Computed values

| Crystal | Symmetry | Functional | Fully spin-polarised energy range at the top of the valence band [eV] | Conduction band edge splitting ΔE_c between spin channels [eV] |
|---|---|---|---|---|
| Na₂Pr₄O₂Cl₉ | P2₁/m | r2SCAN | 4.40 | 0.01 |
| C₁₆H₂₀Cl₂CuN₈O₆ | P1̄ | r2SCAN+rVV10 | 0.14 | 0.56 |
| C₁₃H₂₀Br₂N₄Ni | P1̄ | r2SCAN+rVV10 | 0.34 | 2.36 |
| BiCu2Cl6 | C2 | r2SCAN+U+rVV10 | 0.36 | 2.61 |
| Tl₂InPuBr₆ | P2₁/c | r2SCAN+U | 0.27 | 1.39 |
| Cd2RhF8 | C2/m | r2SCAN | 0.28 | 1.74 |
| fresnoite-type Cs₂V₃O₈ | - | r2SCAN+U | 1.95 | 0.04 |
| C12H8Cl2CoN4S2 | P-1 | r2SCAN+rVV10 | 0.33 | 0.83 |